DFT results

HSE gives B$_{2}$BaRh$_{3}$ (space group P6/mmm, #191) (-2% biaxial strain in the (0001) plane) (remark: without LO-TO splitting) a highest optical phonon frequency at Γ of 581 1/cm.
rigid-ion Morse (force field) predicts that strontium zincate (SrZnO$_{2}$) (space group Cmcm, #63) (remark: without LO-TO splitting) has a highest optical phonon frequency at Γ of 750 1/cm.
GGA-PBEsol gives AlTlBi2 (space group I-42d, no. 122) an elastic tensor component C$_{33}$ of 49.09 GPa, an elastic tensor component C$_{44}$ of 19.23 GPa, a polycrystalline Poisson's ratio ν (Hill average) of 0.326, an aggregate compressional wave velocity V$_{P}$ of 2.711 km s⁻¹, a v$_{t}$ (polycrystal) of 1.378 km s⁻¹ and a Debye temperature from elastic constants of 139.4 K.
MACE-MPA-0 (machine-learned potential) predicts that Mg2Hg2ZnS5 (space group R3m) (-1.5% biaxial strain in the (11-20) plane) has a lowest zone-center optical phonon frequency (negative if imaginary) of 21.33 1/cm.